Computed values

| compound | space group | functional | remark | top optical phonon [cm-1] |
|---|---|---|---|---|
| AgInSTe | R3m, No. 160 | SevenNet-l3i5 (machine-learned potential) | without LO-TO splitting | 194 |
| PbSn₃O₈ | Cmmm, No. 65 | GGA-PBEsol | without LO-TO splitting | 708 |
| MgPt2Al | P21 | PET-OMat-S (machine-learned potential) | without LO-TO splitting | 341 |
| ordered In₀.₂Al₀.₈Sb | R3m, No. 160 | GGA-PBE | without LO-TO splitting | 315 |
| InAlNSb | P3m1, No. 156 | GGA-PBEsol | without LO-TO splitting | 658 |
| In3Ga2P2As3 | R3m | GGA-PBE | without LO-TO splitting | 335 |
| ordered Hf₀.₅Ti₀.₅Ge | Amm2, No. 38 | PET-OMat-S (machine-learned potential) | without LO-TO splitting | 282 |
| CdZn4S4Se | R3m | GGA-PBE | without LO-TO splitting | 319 |
| GaAlPSb | R3m | GGA-PBEsol | without LO-TO splitting | 366 |
| Fe₃Co₂ | Fmmm, No. 69 | PET-OMat-S (machine-learned potential) | without LO-TO splitting | 291 |
| InGa₂Sb₃ | Imm2, No. 44 | PET-MAD-S 1.6 (machine-learned potential) | without LO-TO splitting | 213 |
| SnPtS₂Se₂ | Pm, No. 6 | PET-OMat-S+D3(BJ) (machine-learned potential) | without LO-TO splitting | 310 |
| Hf₂RuNi | P4/mmm, No. 123 | GGA-PBEsol | without LO-TO splitting | 185 |
| CaCdF₄ | C2/m, No. 12 | SevenNet-l3i5 (machine-learned potential) | without LO-TO splitting | 357 |
| IrCo₂Ga₃ | P4/mmm, No. 123 | PET-OMat-S (machine-learned potential) | without LO-TO splitting | 257 |
| SnGeSiN₄ | P2₁/m, No. 11 | GGA-PBEsol | without LO-TO splitting | 960 |
| ordered Cs₀.₅Rb₀.₅GaS₂ | C2, No. 5 | GGA-PBE | without LO-TO splitting | 384 |
| Ge₂BiSbTe₅ | Cm, No. 8 | PET-MAD-S 1.6 (machine-learned potential) | without LO-TO splitting | 165 |
| ordered Ta₀.₅Nb₀.₅N | P6̄m2, No. 187 | GGA-PBE | without LO-TO splitting | 646 |
| ordered In₀.₅Ga₀.₅Se | R3m, No. 160 | PET-MAD-S 1.6+D3(BJ) (machine-learned potential) | without LO-TO splitting | 269 |
| WGeSi | Cmmm, No. 65 | PET-OMAD-S (machine-learned potential) | without LO-TO splitting | 384 |
| ordered Zr₀.₅Ti₀.₅Si | Pmc2₁, No. 26 | GGA-PBE | without LO-TO splitting | 422 |
| WMoSi4 | P21/m | GGA-PBE | without LO-TO splitting | 427 |
| ordered NiGe₀.₅Si₀.₅ | Pmn2₁, No. 31 | SevenNet-0 (machine-learned potential) | without LO-TO splitting | 340 |